compound; symmetry; case; method; remark; result
AlN; Fm-3m, No. 225; -; PBEsol; -; highest zone-centre vibration of the computed cell 713.4 cm⁻¹
scheelite-type ZrGeO4; -; (0 0 1) slab, 10.5 Å film; r2SCAN; -; "mean distance to the nearest neighbour 1.832 Å; distance between the film's outermost nuclei 9.726 Å; shortest distance between two atoms 1.774 Å"
Mg2ZnPd; Fm-3m, No. 225; (1 1 0) slab, 4.6 Å film; PBE; -; density of states within about 0.2 eV of the Fermi level 0.528 states/eV per atom
LiI; -; (110) thin film, about 10 Å thick, with Na for the outermost Li; PBEsol; -; ionization energy 5.08 eV
ordered Sn0.5Si0.5O2; P-421m, No. 113; neutral vacancy on the silicon sublattice (V_Si), 24-atom cell, from the pure elements; SevenNet-l3i5 (machine-learned potential); -; defect formation energy 12.91 eV
TaSiC2; P63mc, No. 186; nitrogen substituting for carbon (N_C) (next to 4 Si), 12.5% N; PBE; -; density of states within about 0.4 eV of the Fermi level 0.302 states/eV per atom
hexagonal-diamond Ge; -; (10-10) slab, 6.9 Å film, hydrogen-capped; rSCAN; -; ionization energy 4.67 eV
KLaTiO4; P4/nmm; (100) surface, 5.7 Å film; r2SCAN; -; ionization energy 4.42 eV
CuCr2S4; I41/amd, No. 141; neutral vacancy on the copper sublattice (V_Cu), 28-atom cell, from the pure elements; PET-OMat-S (machine-learned potential); -; defect formation energy 1.24 eV
WTi4C5; R-3m; P substituting for C (site 2 of 3), 6.67% P; PBE; -; density of states within about 0.4 eV of the Fermi level 0.288 states/eV per atom
β-InCl; -; neutral vacancy on the chlorine sublattice (V_Cl), 24-atom cell; PBE; -; "mean outward shift of the defect site's first shell of neighbours -0.204 Å; largest shift of a host atom 0.506 Å"
ordered InAs0.25P0.75; P-43m, No. 215; -; GFN1-xTB (tight binding); -; "shear modulus (Hill average) 21.79 GPa; Young's modulus (Hill average) 58.71 GPa; energy of mixing from InAs and InP in the F-43m structure -19.45 meV/atom; Poisson's ratio (Hill average) 0.347; Vickers hardness (empirical estimate) 3.291 GPa; longitudinal speed of sound in a polycrystal 4.385 km/s"
In3NPAs; P3m1; Se substituting for P, 1 in 4; AM05; -; density of states within about 0.4 eV of the Fermi level 0.117 states/eV per atom
SiSSe; -; As substituting for Se in a sheet, 1 in 12; PBE; -; "lattice constant a 3.393 Å; height between the outermost atoms 2.874 Å; mean distance from the doped site to its 3 nearest neighbours 2.464 Å; change in area per atom -0.734 %"
HfWC; P3m1; neutral W vacancy, 27-atom cell; PBE; -; density of states within about 0.4 eV of the Fermi level 0.480 states/eV per atom
TaWSe4; P-6m2, No. 187; neutral vacancy on the selenium sublattice (V_Se) (next to 3 Ta), 24-atom cell; PBE; doubtful; density of states within about 0.4 eV of the Fermi level 0.344 states/eV per atom